Simulation summary

Within B3LYP-D4/C-PCM, the second intermediate in the aqueous cleavage of the Si-Si bond of SiH2(OH)-Si(SiH3)2GeH3 (a cluster model of SiGe) by HF (3 further explicit waters, etchant at 1 mol/L, associative path; at this point: with the bond broken and a new group on the center) is found to have a Si-Si distance (bond to the leaving group) of 4.778 Å, a Si-F distance (new bond) of 1.629 Å and an angle between the new bond and the bond to the leaving group of 146 degrees.
Tetrakis(dimethylamido)molybdenum adsorbed on a full inhibitor layer of butanethiol (bound by BuSH → C4H9* + S* + ½ H2; 2.7 per nm²), less one molecule per cell, on clean W(110) (1.48 nm² cell) was studied in r2SCAN+rVV10 (remark: it binds more strongly between the inhibitors), where its shortest distance from the molecule's H to the surface's W equals 2.49 Å, its height of the precursor's Mo above the undisturbed layer's top heavy atom equals 1.2 Å and its net Bader charge of the adsorbed molecule equals 0.23 e.
O migration by the vacancy mechanism in beta-Si3N4 in P63/m (path: the lowest for long-range travel along one line, on N's site, paired with a vacancy of N, charge +2) was studied in r2SCAN meta-GGA (remark: a rival form or path lies close; the pair may not be bound; not checked against measurements), where its migration barrier at a hydrostatic volume change of +1.5% equals 4.751 eV, its migration barrier at -2% biaxial strain in the (001) plane equals 4.639 eV, its migration barrier at +2% biaxial strain in the (001) plane equals 4.977 eV and its migration barrier at +1% strain under uniaxial stress along [100] in the most favourable orientation equals 4.878 eV.
The reaction GaCl(g) → GaCl* (adsorption of a growth species) on bare c(4×4)β-reconstructed GaAs(001) surface (1.28 nm² cell) was studied in ωB97M-V//r2SCAN+rVV10 (remark: not checked against measurements; includes a rearrangement of the surface), where its adsorption energy (negative if bound) equals -1.07 eV.
Within scalar-relativistic r2SCAN, the isolated neutral B–Cd diatomic system (lowest electronic state found, the interaction energy over the bare nuclei's repulsion) (remark: not checked against measurements) is found to have a screening function (1.5 Å apart) of 0.00206, a screening function (1.6 Å apart) of 0.00136, a screening function (1.8 Å apart) of 0.000412, a screening function (2 Å apart) of -0.000109 and a screening function (2.2 Å apart) of -0.000342.
the CH3CHC(O)CHCCHCHC/Ru(0001) adsorption system was studied in r2SCAN+rVV10//rev-vdW-DF2 (remark: the same calculation in rev-vdW-DF2 missed its lab check), where its formation energy (against CH4(g), H2O(g) and H2(g)) equals 6.94 eV.
Within PBEsol ΔSCF on r2SCAN+rVV10 geometries, an Al atom (bonded to 4 C) of intact adsorbed Al2Me6 on silanol-terminated SiO2 (α-cristobalite, (101) face) with 4.9 single ≡Si–OH sites per nm² (coverage 0.61 per nm²) (remark: not checked against measurements; partly dissociated, with a bond stretched by over 18%) is found to have a core-level Al 2p3/2 binding-energy shift (relative to Al bonded to 4 C in gaseous Al2Me6) of -0.83 eV.
Ni on Ti's site in TiAlN2 in I41/amd (an ordered alloy) was studied in r2SCAN meta-GGA, where its Bader charge of Ni equals 1.08 e, its magnetic moment of Ni equals 1.50 μB, its relaxation volume equals -0.7 Å³ and its shortest Ni-N distance equals 2.10 Å.
Within r2SCAN on HSE06 geometries, a B dopant on a C site complexed with an O dopant on a C site in 4H-SiC (4H polytype, charge 0, spin 1/2, on the hexagonal site of C and the quasi-cubic site of C, about Cs symmetry, nucleus: O with 3 Si at 1.81 to 1.88 Å, part of the defect, 2.63 Å from the atom with the most spin) is found to have a quadrupole coupling eQVzz/h of ¹⁷O of 6.22 MHz and a net spin on the atom (in its Voronoi cell) of 0.109 electrons.
gaseous NiOF⁻ (triplet, anion of: fluorooxonickel) was studied in r2SCAN-D4//ωB97X-D3(BJ) (remark: the singlet is spin-contaminated, so the true gap is probably about twice this), where its electronic energy of the singlet relative to the triplet equals 0.45 eV.
Ta(CH3OH)(CH3O)(NH)* on the N-terminated ε-TaN(10-11) surface was studied in rev-vdW-DF2 (remark: this method missed its lab check), where its formation energy (against Ta(s), CH4(g), H2O(g), NH3(g) and H2(g)) equals -1.86 eV.
Within HISS, a vacancy of O next to a vacancy of O in β-Ga2O3 in C2/m (on the O site with 3 Ga neighbours at a mean 1.91 Å and the O site with 4 Ga neighbours at a mean 2.01 Å, net spin 1 μB at charge +3 and 0 μB at charge +2, in a metastable form at charge +2) (remark: one charge is never the lowest (negative U); the pair isn't bound at some charges; such barriers missed their lab check, and real ones can be far lower) is found to have a classical capture barrier from the configuration-coordinate curves (electron capture at charge +3) of 0.75 eV and a Marcus capture barrier (electron capture at charge +3) of 0.33 eV.
An Ag dopant on a Ga site in InGaZnO4 in P2/m (with its cations ordered, net spin 1 μB at charge +1 and 0 μB at charge 0) was studied in r2SCAN meta-GGA (remark: one charge would lose its carrier to a band; depends on the cell's size; such energies were too low in their lab check), where its vertical emission energy if radiative (electron capture at charge +1) equals 1.62 eV and its vertical photoionization energy (hole release from charge +1) equals 0.17 eV.
a free-standing (110) film of 2 cation layers cut from tetragonal (P42/nmc) ZrO2 (indexed on a 3.6 × 3.6 × 5.2 Å cell, with 2 H2O taken up on each face per 26 Å² cell) was studied in HSE06 on r2SCAN+rVV10 geometries (remark: not checked against measurements), where its energy relative to the bulk monoclinic (P21/c) phase and free H2O at 0 K equals 5.5 meV per cation and its energy of the crystal that it was cut from relative to the bulk monoclinic (P21/c) phase equals 95.3 meV per cation.
GaMe3 adsorbed on amorphous Al2O3 with 7.2 F per nm² (coverage 0.90 per nm², intact) was studied in HSE06-D3//r2SCAN+rVV10 (remark: not checked against measurements; one small patch, and a learned potential made the glass; the surface is metastable, as it has a lower form; at best metastable, as a reacted form is lower in r2SCAN+rVV10; a bond of the surface opens), where its adsorption energy (negative if bound) equals -0.96 eV.
Within r2SCAN meta-GGA, interstitial H in amorphous In-Ga-Zn oxide (In:Ga:Zn = 1:3:6) (154-atom sample no. 6) (remark: a learned potential made the glass; the activation energy is too high, to judge by measurements) is found to have a long-range migration barrier from the deepest site (charge +1) of 1.03 eV.